Ta3Nb2C5 in C2/m (+2.4% biaxial strain in the (001) plane) was studied in PBE, where its unit cell dimension a equals 10.77 Å, its unit-cell parameter b equals 3.242 Å, its unit-cell edge length c equals 7.708 Å, its mass density equals 11.24 g cm⁻³, its average nearest-neighbor distance equals 2.230 Å and its shortest C–neighbor distance in the first coordination shell equals 2.219 Å. rhombohedral ordered BiSbSe₁.₅Te₁.₅ in R3m, no. 160 ((0001) plane strained biaxially by +2%) was studied in PBE+D3(BJ), where its strain along the (0001) plane normal equals -2.213 %.